First-principles data

DFT (r2SCAN) run on CaCuIn6 in P4/mmm finished: bare Drude plasma energy = 4.89 eV, minimum principal-axis bare plasma energy ħω_p,min = 4.54 eV, lowest volume plasmon energy Ep = 11.49 eV, plasmonic quality factor −ε1/ε2 at 633 nm = 0.48, opaque-surface solar absorptance α_sol = 29 %, luminous transmittance T_lum for a 10 nm thin film = 13 %
DFT (r2SCAN) run on CaAuCdIn in Cmc2_1 finished: bare Drude plasma energy = 4.57 eV, minimum principal-axis bare plasma energy ħω_p,min = 3.86 eV, lowest volume plasmon energy Ep = 9.13 eV, plasmonic quality factor −ε1/ε2 at 633 nm = 0.03, opaque-surface solar absorptance α_sol = 38 %, luminous transmittance T_lum for a 10 nm thin film = 21 %